Computed values

## the gas-phase protolysis Al(CH3CH(CH3)O)(CH3)I + HI → Al(CH3CH(CH3)O)I2 + CH4
ωB97M-V//ωB97X-D3(BJ) results
H(products) − H(reactants) at 298 K: -128.2 kJ/mol
reaction Gibbs energy Δ$_{r}$G at 100 °C and 1 bar: -122.5 kJ/mol
reaction Gibbs energy Δ$_{r}$G at 200 °C and 1 bar: -120.8 kJ/mol
reaction Gibbs energy Δ$_{r}$G at 300 °C and 1 bar: -118.8 kJ/mol
reaction Gibbs energy Δ$_{r}$G at 400 °C and 1 bar: -116.6 kJ/mol

## OH-terminated α-cristobalite SiO$_{2}$(101) bearing 4.9 single Si–OH groups per square nanometer, surface O atom (bonded to H and Si, and to Ni of the adsorbate; 0.3 Å below the adsorbate-free surface's top heavy atom) beside the adsorbed product of the step O-Ni(C5H5)* + H2S → O-Ni(SH)* + CpH (earlier: NiCp2 binds at O-H and loses Cp as CpH), surface coverage 0.61 nm⁻²
HSE06 ΔSCF on r²SCAN+rVV10 geometries results
remark: its lab check passed, but had no case like this; the product may have lower forms
binding energy E$_{b}$ of the oxygen 1s level with respect to the vacuum level of the surface without adsorbates (calibrated to one measured line): 539.86 eV
O 1s core-level shift with respect to the substrate line: 1.91 eV